Calculated properties

With PBEsol rigid separation, we obtain for the TiN-gated stack (high-k: 2.3 nm HfO2, IL: 0.5 nm SiO2) with 3 N in the O plane a work of separation of 7.44 J/m².
With PBEsol rigid separation, we obtain for TiC/HfO2 (2.5 nm)/SiO2 (0.7 nm) gate stack with 3 vacancies in the oxygen plane, 4 vacancies in the contact plane and 3 N plus 1 O in the second plane a work of separation of 10.9 J/m².